First-principles data

## dissociation of BOC(CF3)(CHC(CF3)(O))* into hfac* and B* on Cu(111), hfac: hexafluoroacetylacetonate
rev-vdW-DF2 results
B-O bond length in the transition state (breaking bond): 2.38 Å
absolute value of the transition-state imaginary frequency, frozen slab: 43 cm^-1
transition-state net Bader charge of the adsorbate: -0.75 e
ZPE difference between transition state and initial state: -0.03 eV

## BH2OH* → BH2* + OH* on Ru(0001)
rev-vdW-DF2 results
B-O bond length in the transition state (breaking bond): 2.04 Å
absolute value of the transition-state imaginary frequency, frozen slab: 346 cm^-1
transition-state net Bader charge of the adsorbate: -0.48 e
ZPE difference between transition state and initial state: -0.05 eV

## BH2OH* → BH2* + OH* on Mo(110)
rev-vdW-DF2 results
B-O bond length in the transition state (breaking bond): 2.12 Å
absolute value of the transition-state imaginary frequency, frozen slab: 296 cm^-1
transition-state net Bader charge of the adsorbate: -0.96 e
ZPE difference between transition state and initial state: -0.07 eV

## dissociation of adsorbed BHOC(CH3)(CHC(CH3)(O)) into acac* and BH* on Ni(111), acac: acetylacetonate
rev-vdW-DF2 results
B-O bond length in the transition state (breaking bond): 2.16 Å
absolute value of the transition-state imaginary frequency, frozen slab: 189 cm^-1
transition-state net Bader charge of the adsorbate: -0.75 e
ZPE difference between transition state and initial state: -0.06 eV

## the reaction BO* → B* + O* on Al-terminated RuAl(100)
rev-vdW-DF2 results
B-O bond length in the transition state (breaking bond): 2.43 Å
absolute value of the transition-state imaginary frequency, frozen slab: 157 cm^-1
transition-state net Bader charge of the adsorbate: -2.85 e
ZPE difference between transition state and initial state: -0.05 eV

## dissociation of BOC(CF3)(CHC(CF3)(O))* into hfac* and B* on Ir(111), hfac: hexafluoroacetylacetonate
rev-vdW-DF2 results
remark: the barrier may be too low, as DFT didn't follow the whole path; a much lower path may exist
B-O bond length in the transition state (breaking bond): 2.03 Å
absolute value of the transition-state imaginary frequency, frozen slab: 14 cm^-1
transition-state net Bader charge of the adsorbate: -0.42 e
ZPE difference between transition state and initial state: -0.02 eV

## BO* → B* + O* on Si-terminated tetragonal WSi2(112)
rev-vdW-DF2 results
remark: the surface itself rearranges; a lower path, on which other bonds change too, may exist; the barrier may be too low, as DFT didn't follow the whole path
B-O bond length in the transition state (breaking bond): 2.19 Å
absolute value of the transition-state imaginary frequency, frozen slab: 262 cm^-1
transition-state net Bader charge of the adsorbate: -2.58 e
ZPE difference between transition state and initial state: -0.05 eV

## dissociation of adsorbed BHOC(CH3)(CHC(CH3)(O)) into acac* and BH* on Rh(211), acac: acetylacetonate
rev-vdW-DF2 results
remark: further bonds break past the saddle
B-O bond length in the transition state (breaking bond): 2.10 Å
absolute value of the transition-state imaginary frequency, frozen slab: 172 cm^-1
transition-state net Bader charge of the adsorbate: -0.43 e
ZPE difference between transition state and initial state: -0.02 eV